Calculated properties

We ran DFT-PBE on KAuS5 (No. 72) (strained +3.6% in shear between [010] and [001]) (remark: doubtful: the differences between the cells may be largely numerical noise or rounding) and found that its mean electron effective mass is 0.91 m_e.
When WTeMo2O12 (No. 107) (+2% isotropic strain within the (001) plane) is calculated with DFT-PBE, the mean electron effective mass is 0.36 m_e.
We ran DFT-PBEsol on B2AlAs3 (No. 44) and found that its mean electron effective mass is 0.33 m_e.
We ran DFT-PBE on ZnGePAs (No. 24) and found that its mean electron effective mass is 0.04 m_e.
When BaCaTi2O6 (No. 123) is calculated with DFT-PBE, the mean electron effective mass is 0.59 m_e.
We ran DFT-PBE on TlReS4 (No. 141) (pressure: 1 GPa) and found that its mean electron effective mass is 0.67 m_e.
We ran revPBE on PbCdS2O6 (Pm) and found that its mean electron effective mass is 1.05 m_e.
We ran r²SCAN+rVV10 on AsPSeTe2 (No. 160) and found that its mean electron effective mass is 0.11 m_e.
When SnWO5 (No. 107) is calculated with DFT-PBEsol (remark: doubtful), the mean electron effective mass is 1.39 m_e.
When Zr2TiGeO8 (No. 8) (pressure: 5 GPa) is calculated with DFT-PBEsol, the mean electron effective mass is 1.97 m_e.
When Sc5InN6 (No. 10) is calculated with DFT-r2SCAN, the mean electron effective mass is 0.32 m_e.
When a freestanding sheet of ZrMo2O8 (zirconium(IV) molybdate) (uniaxial strain of +3.2% in the sheet plane, transverse to the shortest primitive vector, no Poisson relaxation) is calculated with DFT-PBEsol, the mean electron effective mass is 0.63 m_e.